formula, space group, case, method, result
1T-SnSe2, P-3m1, "As substituting for Se, 1 in 18", LDA, calculated electronic gap between occupied and empty levels 0.000 eV
ZrTaC2, R-3m, "(10-10) surface, 5.6 Å film", GGA-PBEsol, surface energy γ 3.87 J/m2
hexagonal Mg₂PBr, P6̄m2, -, AM05, cell volume per atom 25.0 Å³ per atom
tetragonal SrAg₂Sn₂, I4/mmm, "neutral V_Sn, 25-atom cell, chemical potentials of the pure elements", LDA, E_form 1.36 eV